Simulation summary

With r2SCAN meta-GGA, we obtain for skutterudite RuSb3 a shear modulus of 35 GPa and a Young's modulus of 94 GPa.
Calculations on DyCoO3 in R-3c with r2SCAN meta-GGA yield a shear modulus of 107 GPa and a Young's modulus of 278 GPa.
Calculations on Cu2MgSiSe2S2 in C2 with r2SCAN meta-GGA yield a shear modulus of 29 GPa and a Young's modulus of 77 GPa.
Calculations on CsRbPbSnBi2 in P212121 with r2SCAN meta-GGA yield a shear modulus of 4 GPa and a Young's modulus of 11 GPa.